| Crystal | Symmetry | System | Method | Remark | ΔE_sub [eV] |
|---|---|---|---|---|---|
| SnGeSe2 | - | bromine dopant on a selenium site (Br_Se) (next to 2 Ge and 1 Sn) in a sheet, substitution level 1/16 | HSE06 hybrid DFT | doubtful: it relaxed to a cell whose proportions differ from the given one's by over 8% | 0.86 |
| BaAl2Ge2 | I4/mmm, #139 | gallium dopant on a germanium site (Ga_Ge), substitution level 1/10 | SOGGA | doubtful: it includes the strain energy of another functional's geometry | 0.23 |
| Heusler Co2FeSi | - | germanium dopant on a silicon site (Ge_Si), substitution level 1/8 | DFT-LDA | doubtful: it includes the strain energy of another functional's geometry | 0.88 |
| PtBr2I2 | C2/m, #12 | sulfur dopant on a bromine site (S_Br), substitution level 1/10 | rVV10 | - | 1.62 |
| TiNb2Cu | P4mm, #99 | molybdenum dopant on a titanium site (Mo_Ti), substitution level 1/8 | DFT (PBEsol) | - | 0.33 |
| OsHCl6 | C2/m, #12 | iridium dopant on an osmium site (Ir_Os), substitution level 1/4 | SCAN+rVV10 | doubtful: it includes the strain energy of another functional's geometry | 0.47 |
| Ti4WRu3 | P4/mmm, #123 | tantalum dopant on a titanium site (Ta_Ti) (8-fold site), substitution level 1/16 | HSE06 hybrid DFT | - | 0.39 |
| BaRu4Sb12 | Im-3 | Ni substituting for Ru, 1 in 8 | DFT (PBEsol) | - | -0.45 |
| RuCu3Al8 | Pm-3m, #221 | zinc dopant on a copper site (Zn_Cu), substitution level 1/6 | PET-MAD-S 1.6 (machine-learned potential) | - | 0.34 |
| HfSn2Se6 | - | scandium dopant on a hafnium site (Sc_Hf) in a sheet, substitution level 1/4 | DFT-LDA | doubtful: it includes the strain energy of another functional's geometry | -0.12 |
| HfTiV2Ge2 | I4mm | Ta substituting for V, 1 in 10 | SevenNet-0 (machine-learned potential) | - | 0.18 |
| hexagonal tungsten disilicide | - | rhodium dopant on a silicon site (Rh_Si), substitution level 1/18 | r2SCAN meta-GGA | - | 0.22 |
| fergusonite yttrium niobate | C2/c, #15 | indium dopant on an yttrium site (In_Y), substitution level 1/4 | r2SCAN meta-GGA | - | 6.31 |
| Ni2Au2In | C2/c, #15 | tin dopant on an indium site (Sn_In), substitution level 1/6 | WC | doubtful: it includes the strain energy of another functional's geometry | -0.10 |
| Ta4N5 | I4/m, #87 | boron dopant on a nitrogen site (B_N) (5-fold site), substitution level 1/20 | MACE-MPA-0 (machine-learned potential) | - | 1.08 |
| HfZr2MoC4 | R3m | Ta substituting for Mo, 1 in 4 | r2SCAN meta-GGA | - | -1.73 |